Calculated properties

We ran AM05 on Fe₂MgO₃ in C2/m (at 1.5 GPa) (remark: not the ground state) and found that its density of states within about 0.4 eV of the Fermi level is 0.733 states/eV per atom and its largest spin moment on one atom is 3.356 μB. When Pt5Cu in Amm2 is calculated with r²SCAN, the density of states within about 0.4 eV of the Fermi level is 1.335 states/eV per atom and the highest zone-centre vibration of the computed cell is 192.7 cm⁻¹. When L12 Ir₃Ti in Pm3̄m is calculated with TM, the density of states within about 0.4 eV of the Fermi level is 0.693 states/eV per atom. When C₆MoNbSi₄ in P3m1 is calculated with HSE12s, the density of states within about 0.4 eV of the Fermi level is 0.211 states/eV per atom, the spin polarisation near the Fermi level is 1.89 % and the largest spin moment on one atom is 0.298 μB. When MoSe₄Zr in Pmmn (constrained to the ZrMoS₄ lattice) is calculated with r²SCAN, the density of states within about 0.4 eV of the Fermi level is 0.503 states/eV per atom. When LaP₂Y in P4/mmm is calculated with GGA-PBEsol, the density of states within about 0.4 eV of the Fermi level is 0.166 states/eV per atom, the shear modulus (Hill average) is 52.84 GPa, the Young's modulus (Hill average) is 130.7 GPa, the highest zone-centre vibration of the computed cell is 278.1 cm⁻¹, the energy of mixing from LaP and YP in the Fm-3m structure is 47.56 meV/atom and the Poisson's ratio (Hill average) is 0.237. When In₃NiSe₆V₂ in P6̄2m is calculated with r²SCAN, the density of states within about 0.4 eV of the Fermi level is 0.466 states/eV per atom, the spin polarisation near the Fermi level is 54.34 %, the highest zone-centre vibration of the computed cell is 297.8 cm⁻¹ and the largest spin moment on one atom is 1.370 μB. We ran HSE on anti-CdI2-type Ti2O in P-3m1 and found that its density of states within about 0.4 eV of the Fermi level is 0.253 states/eV per atom. We ran WC on Zr6CO5 in P4/mmm and found that its density of states within about 0.4 eV of the Fermi level is 0.320 states/eV per atom. When CuRuSc₂ in P4/mmm is calculated with LDA, the density of states within about 0.4 eV of the Fermi level is 0.534 states/eV per atom and the energy of mixing from ScRu and ScCu in the Pm-3m structure is -49.32 meV/atom. We ran optB86b-vdW on Ba₃NbO₉Sn₂ in P3̄m1 and found that its density of states within about 0.4 eV of the Fermi level is 0.217 states/eV per atom. We ran optB88-vdW on CLu₈Si₅ in I4̄ and found that its density of states within about 0.4 eV of the Fermi level is 0.381 states/eV per atom. We ran LDA on Co₂Fe₈GaSn in I4/mmm and found that its density of states within about 0.4 eV of the Fermi level is 1.089 states/eV per atom, its spin polarisation near the Fermi level is -30.41 % and its largest spin moment on one atom is 2.575 μB. When Au₄Si in I4̄2m is calculated with GGA-PBEsol, the density of states within about 0.4 eV of the Fermi level is 0.151 states/eV per atom. When TiCoPtAl in F222 is calculated with HISS (remark: doubtful: the average over energy may be far from the value at the Fermi level itself, and can even change the other way), the density of states within about 0.4 eV of the Fermi level is 0.095 states/eV per atom. When C₂Ge₆Si₇Ta in Imm2 is calculated with r²SCAN, the density of states within about 0.4 eV of the Fermi level is 0.205 states/eV per atom. When Ag₅Cr in Cmmm is calculated with GGA-PBEsol (remark: doubtful: it relaxed to a cell whose proportions differ from the given one's by over 8%), the density of states within about 0.4 eV of the Fermi level is 0.338 states/eV per atom, the highest zone-centre vibration of the computed cell is 197.8 cm⁻¹ and the largest spin moment on one atom is 3.849 μB. When Pd4Pt in Fmmm is calculated with r²SCAN, the density of states within about 0.4 eV of the Fermi level is 1.655 states/eV per atom and the highest zone-centre vibration of the computed cell is 214.9 cm⁻¹. When C₉GeSn₂ in P3m1 is calculated with rMS-RPBEl, the density of states within about 0.4 eV of the Fermi level is 0.171 states/eV per atom. When Y3ScS4 in Pm-3m is calculated with mBEEF, the density of states within about 0.4 eV of the Fermi level is 0.489 states/eV per atom and the energy of mixing from ScS and YS in the Fm-3m structure is 21.91 meV/atom. When ZrNb5C6 in P4/mmm is calculated with rMS-RPBEl, the density of states within about 0.4 eV of the Fermi level is 0.341 states/eV per atom. When Li₂NaS₇Se₂ in Imm2 is calculated with GGA-PBEsol, the density of states within about 0.4 eV of the Fermi level is 0.241 states/eV per atom and the highest zone-centre vibration of the computed cell is 517.6 cm⁻¹. When Cu3In2GaTe6 in Cm is calculated with PBEsol+D3, the density of states within about 0.4 eV of the Fermi level is 0.181 states/eV per atom. We ran optB86b-vdW on Cu₄Ga₂NiPt₅ in C2/m and found that its density of states within about 0.4 eV of the Fermi level is 0.449 states/eV per atom. We ran LDA on Ag₂Cu₂MgSc in Imm2 and found that its density of states within about 0.4 eV of the Fermi level is 0.538 states/eV per atom. We ran r²SCAN on F₅W in C2/c and found that its density of states within about 0.4 eV of the Fermi level is 0.548 states/eV per atom. We ran HSEsol on Al₃As₂Ga₅N₆ in P3m1 and found that its density of states within about 0.4 eV of the Fermi level is 0.081 states/eV per atom. We ran WC on o-MAX AlC₂Mo₂Ti and found that its density of states within about 0.4 eV of the Fermi level is 0.447 states/eV per atom. We ran HSE06+D3(BJ) on Re₃S₅Te in Cm and found that its density of states within about 0.4 eV of the Fermi level is 0.316 states/eV per atom. We ran GGA-PBEsol on Ni₆Sc₄TiV in C2/m (constrained to the Sc₄TiVPd₆ lattice) and found that its density of states within about 0.4 eV of the Fermi level is 1.015 states/eV per atom. We ran mBEEF on Ni₂PdRuSi₈ in P4/mmm (remark: doubtful) and found that its density of states within about 0.4 eV of the Fermi level is 0.227 states/eV per atom. We ran LDA on NiS₂ in Pa3̄ (constrained to the AgS₂ lattice) and found that its density of states within about 0.4 eV of the Fermi level is 0.874 states/eV per atom and its largest spin moment on one atom is 0.000 μB. When unstrained NiS2 (phase not stated) is measured, the ordered moment is 1.17 μB (for Ni, composite of two coexisting orderings, below weak-ferromagnetic Curie point, non-unique structure model, neutron diffraction).